Calculated properties

Al$_{2}$Na$_{2}$SeS$_{3}$ in Fmm2 | DFT (r2SCAN) | crystallographic density D$_{x}$ 2.74 g cm⁻³ | decomposition energy (negative if stable) 43 meV per atom | cohesive energy 3.92 eV/atom
FeCeSi$_{2}$ in P2$_{1}$/m, no spin | DFT (r2SCAN) | crystallographic density D$_{x}$ 6.28 g cm⁻³ | cohesive energy 5.07 eV/atom | DOS at E$_{F}$ 0.601 per eV per atom
Pd$_{3}$AcH in Pm$\bar{3}$m | DFT (r2SCAN) | crystallographic density D$_{x}$ 11.12 g cm⁻³ | decomposition energy (negative if stable) 132 meV per atom | cohesive energy 4.16 eV/atom | DOS at E$_{F}$ 0.39 per eV per atom
Li$_{4}$P in R$\bar{3}$m | DFT (r2SCAN) | crystallographic density D$_{x}$ 1.39 g cm⁻³ | cohesive energy 2.43 eV/atom | DOS at E$_{F}$ 0.227 per eV per atom